Computed values

stack of α-In2Se3-type Ga2Se3 (fourfold side up), α-In2Se3-type Ga2Se3 (fourfold side down) and α-In2Se3-type Ga2Se3 (fourfold side down) (bottom to top) in AcBbA BcCaB CaAbC stacking, stacking sequence read from the bottom up, capital letters denote anions
functional: optB86b-vdW
remark: not checked against measurements; rough, as the gap is nearly or fully closed; sensitive to the choice of valence shells
areal binding energy per interlayer interface: 19.65 meV Å⁻²

heavily doped InSb (F-43m) with 6.25% substitution of Sb by S ([S] = 9.0×10²⁰ cm⁻³), without spin-orbit coupling, r2SCAN+rVV10 cell size and shape kept as before doping, periodically spaced neutral dopants
functional: TASK on r2SCAN geometries
remark: the same calculation in HSE06 missed its lab check
shift of the absorption onset to higher energy on filling the rigid bands of the undoped host with as many electrons: 1.219 eV
optical effective mass of the undoped host in the rigid-band approximation at the same electron concentration: 0.215 m₀
bare plasma frequency ωp of the pristine host under rigid-band n-type doping to the same carrier density: 2.40 eV

TiSi2 (Cmcm), La migration by the vacancy mechanism, on Si's site, paired with a vacancy of Si, axes a < c < b
functional: PBEsol on r2SCAN geometries
remark: not checked against measurements
impurity–vacancy binding energy (positive if attractive): 2.48 eV

gaseous ClF5, name: chlorine pentafluoride
functional: G0W0@ωB97X-D3(BJ)//ωB97X-D3(BJ)
ionisation energy of occupied level 1, counted from the highest, degenerate levels grouped: 13.4 eV
ionisation energy of occupied level 2, counted from the highest, degenerate levels grouped: 15.2 eV
ionisation energy of occupied level 3, counted from the highest, degenerate levels grouped: 16.0 eV
ionisation energy of occupied level 4, counted from the highest, degenerate levels grouped: 16.6 eV
ionisation energy of occupied level 5, counted from the highest, degenerate levels grouped: 17.1 eV
ionisation energy of occupied level 6, counted from the highest, degenerate levels grouped: 18.4 eV

SrZrO₃ perovskite (1 In replacing Zr, 1 H interstitial, 8-f.u. cell), 0 K clamped monodomain response, lowest-energy atomic arrangement found, zero-stress geometry in P1, axes apc ≤ bpc ≤ cpc
functional: LDA
remark: not checked against measurements
c-axis large-signal dielectric constant κ for a ±1 MV/cm field swing: 34.9
field-induced polarization at 1 MV/cm along c (stiffer field polarity): 2.98 μC/cm2
stored energy density at 1 MV/cm along c (stiffer field polarity): 1.49 J/cm³
induced polarization P_ind at E = 1 MV/cm (along c, softer polarity): 3.03 μC/cm2
c-axis energy storage density (ESD) at 1 MV/cm for the softer polarity: 1.51 J/cm³

alpha-GaN, fluorine–beryllium defect pair (Fᵢ–Be(Ga)), charge -1, Cs symmetry, local vibrational mode: the 7th highest of 7, in a phonon gap
functional: r2SCAN
squared amplitude of the normalized mass-weighted eigenvector on a Ga atom 2.50 Å from the defect F: 0.03
vibration angle of the defect's Be atom with respect to the c-axis: 62 degrees

periclase (MgO), cobalt replacing magnesium (Co(Mg)), in the q = +1 charge state
functional: r2SCAN
remark: such values missed their lab check; the ground state's spin is unsure
O 1s binding-energy shift from the defect-free crystal in the initial-state approximation (average of 6 atoms 2.0 Å from the defect center): 1.08 eV

transfer of one Cl atom from adsorbed cyclo[CH(SiCl₂)CHCHCHCH] to the surface, giving cyclo[CH(SiCl)CHCHCHCH]*, on the silicon-terminated (110) facet of Mo₅Si₃
functional: rev-vdW-DF2
remark: the barrier may be too low, as DFT didn't follow the whole path
d(Cl–Si) at the transition state for the bond being cleaved: 2.60 Å
imaginary frequency of the transition state (magnitude, rigid slab): 32 cm^-1
total net Bader charge of the adsorbed species in the TS geometry: -1.63 e
ZPE correction to the forward barrier: -0.02 eV

pristine Ir(111), band of the scissor of CH2 bonded to C and Ir (mixed with the C-C stretch of CH2 bonded to C and Ir; one mode per cell) at the reacting site after the step Pt(MeCp)Me3 → C9H15Pt* + H* (Pt(MeCp)Me3 dissociates at a C-H bond of the ring's methyl), 1.0 nm² supercell
functional: PBEsol
remark: such values missed their lab check in r2SCAN+rVV10; the product may have lower forms
harmonic frequency ω: 1417 cm^-1

initially clean rutile GeO₂(110) with 3.7 adsorbed HF molecules per nm², reaction HF(g) → HF(surface, split or whole), surface unit cell of 1.07 nm²
functional: RPBE//r2SCAN+rVV10
remark: not checked against measurements; sensitive to the slab's thickness
mean ΔE_rxn from zero up to this coverage: -0.94 eV
average ΔE of reaction over the coverage range from 2.8 per nm² to the present coverage: -0.56 eV

gas-phase protolysis Si(CH₃)₂(N(CH₃)₂)(OCH₃) + CH₃OH → Si(CH₃)(N(CH₃)₂)(OCH₃)₂ + CH₄
functional: PW6B95-D3(BJ)//ωB97X-D3(BJ)
remark: the same calculation in ωB97M-V missed its lab check on activation energies
activation enthalpy at 298 K relative to the separated reactants on the singlet surface: 162.9 kJ mol⁻¹

rearranged bare β-Si₃N₄(0001) after chlorine adsorption to a coverage of 9.3 nm⁻², removal of one surface atom as SiCl4(g), surface unit cell of 1.50 nm²
functional: rev-vdW-DF2//r2SCAN+rVV10
remark: not checked against measurements; a rebuilt layer, which a real surface needn't reach; an upper bound
E_removal (easiest site found, any ligands from the surface): 1.70 eV

CoAl (Pm-3m), Br migration by the interstitial mechanism
functional: PBEsol on rescaled r2SCAN geometries
remark: not checked against measurements; run without spin, though r2SCAN would give the crystal moments; the small cell strains the interstitial, raising its energy; the small cell strains the saddle, raising its energy
Em (3D diffusion, without ZPE): 0.49 eV
Em for 3D diffusion (incl. r2SCAN ZPE): 0.48 eV

nonpolar o-phase (Pbcn) ZrO₂ (111) film with 5 layers of metal ions and vacuum on both sides, Miller indices referred to a 5.0 × 5.6 × 5.2 Å cell, NH substituted for O, 2 per 48 Å² surface cell on each side
functional: r2SCAN+rVV10
remark: not checked against measurements; the Pbcn crystal isn't quite a minimum; it may have no barrier to the lower form; sensitive to the arrangement of H; only metastable; the k-mesh can miss a band edge
EA (average of both surfaces): 1.95 eV
theoretical energy band gap (counting any surface states): 3.9 eV

amorphous HfO₂ film on amorphous In₃GaZn₂O₈, Hf atom (bonded to 6 O at 1.95 to 2.42 Å; 2.2 Å from the defect's centre; 5.0 Å into the amorphous HfO2 from the other interface) at an O vacancy (charge +2; 5.5 Å into the amorphous HfO2 from the interface) in a stack
functional: HSE06
remark: one small model of the interface; includes a wider rearrangement of the stack; atoms move off their sites
q_IAO(Hf) in the ground state: 1.54 e

N-on-O substitutional defect near the amorphous HfO₂/amorphous SiO₂ heterointerface, a-HfO₂ side, 0.7 Å from interface 1, local coordination 1 Hf + 1 Si
functional: HSE06
remark: one site in one model; a metastable level; this method missed its lab check
E(+1/0) − EV, with EV of amorphous HfO₂: 1.68 eV
EC − Et (+1/0, a-HfO₂): 3.87 eV
E(+1/0) − EV, with EV of amorphous SiO₂: 2.51 eV
EC − Et (+1/0, a-SiO₂): 4.97 eV
E(0/-1) − EV, with EV of amorphous HfO₂: 1.58 eV
EC − Et (0/-1, a-HfO₂): 3.97 eV

Sn_5/Ge(100)-p(2×2), clean, asymmetric dimers, lowest-lying isomer found, unreacted with the support
functional: rev-vdW-DF2
remark: the same calculation in r2SCAN+rVV10 missed its lab check; the flat form isn't level
energy per atom to break the cluster up completely into isolated adatoms on the surface: 0.31 eV
energy to remove one atom from the cluster as an isolated adatom: 0.22 eV
fragmentation energy, N → 3 + 2 atoms, both fragments adsorbed: 0.07 eV

parallel-stacked bilayer GaS (AbbA AbbA), out-of-plane pressure of 1 GPa, stacking labeled bottom to top, anions in uppercase
functional: LDA
remark: not checked against measurements
E − E(AbbA BccB), or H − H(AbbA BccB): 97.07 meV per unit cell
vertical separation between the closest atomic planes of neighboring layers: 3.511 Å

oxygen vacancy with incorporated nitrogen near the interface between amorphous Al₂O₃ and the amorphous InGaZn₄O₇ beneath it, 6.4 Å deep in a-InGaZn₄O₇, measured from interface 1
functional: HSE06
remark: one site in one model; a metastable level; the glass itself may hold the carrier; the passivant doesn't stay bonded at the defect; a nearby site is lower; a lower state of another sort isn't counted; includes a wider rearrangement of the stack; this method missed its lab check
E(+5/+4) − EV, with EV of amorphous InGaZn₄O₇: 1.62 eV

cleavage of the Si–Si bond in the Si cluster model Si(SiH₃)(OH)₂-SiH₃ by aqueous OH⁻, 2 additional explicit water molecules, 1 M etchant, associative mechanism
functional: PBE0-D3(BJ)/SMD//B3LYP-D4
remark: this method missed its lab check
Gibbs free energy of association of the separated reactants into the reactant complex at 25 °C: -26.9 kJ mol⁻¹
ΔG‡(TS1) vs. separated reactants (Si–O formation, 25 °C): 24.6 kJ mol⁻¹
Gibbs free energy at 25 °C of adduct intermediate Int1 referenced to the infinitely separated reactants: 7.5 kJ mol⁻¹
ΔG‡ of TS2 (Si–Si scission, 25 °C) measured from the separated reactants: 9.8 kJ mol⁻¹
relative free energy of the bond-cleaved second intermediate bearing a new group on its center (25 °C, sum of isolated reactants set to zero): -22.7 kJ mol⁻¹
G_rel of the 3rd TS (H transfer, T = 25 °C, zero at separated reactants): -25.1 kJ mol⁻¹

cubic ordered Ga₀.₂₅Al₀.₇₅P (P4̄3m), arsenic replacing aluminum (As(Al)), ordered phase of the alloy
functional: r2SCAN with HSE06 band edges
remark: such peaks were too low in GaN
emission peak energy for radiative electron capture in charge state +2: 1.18 eV

bare monoclinic WO3(001), etch step F2(g) → F (on 1 O) + F (on 1 W) (F2 breaking its F-F bond), 1.08 nm² cell
functional: transition-state theory on HSE06-D3(BJ)//r2SCAN+rVV10
remark: not checked against measurements; a lower path may exist
common logarithm of the reaction frequency per free site in s⁻¹ at 25 °C, gas supplied at 1 Torr: -9.7
common logarithm of the reaction frequency per free site in s⁻¹ at 250 °C, gas supplied at 1 Torr: -4.7
common logarithm of the reaction frequency per free site in s⁻¹ at 600 °C, gas supplied at 1 Torr: -1.9

bare Ta(110) surface, surface Ta atom (bonded to 10 Ta, and to F and 3 C of the adsorbate; 0.1 Å above the adsorbate-free surface's top heavy atom) beside reacted hexafluorobutadiene (split into 4 × F (on Ta) and C4F2 (on Ta)), at a coverage of 0.81/nm²
functional: r2SCAN ΔSCF on r2SCAN+rVV10 geometries
remark: its lab check passed, but had no case like this; other products may be lower
EB(Ta 4f7/2) (EF = 0, calibrated to one experimental line): 22.57 eV
Ta 4f7/2 binding energy shift relative to the substrate peak: 1.00 eV
Ta 4f7/2 CLS in the initial-state approximation, relative to the substrate peak: 1.03 eV
relaxation contribution to the Ta 4f7/2 chemical shift with respect to the substrate peak: -0.03 eV

the reaction Ni(iPr-amd)2* → Ni(CH3CH(CH2)NC(CH3)NCH(CH3)CH3)(iPr-amd)* + H* on Al/Ni-terminated NiAl(110) precovered with 8.5 H per nm², 1.64 nm² cell, iPr-amd: N,N'-diisopropylacetamidinate
functional: optB88-vdW//rev-vdW-DF2
remark: the same calculation in rev-vdW-DF2 missed its lab check on clean surfaces' barriers; the barrier may be too low, as DFT didn't follow the whole path; any barrier to entering the layer is left out
transition-state energy relative to the gas-phase reactant: -0.70 eV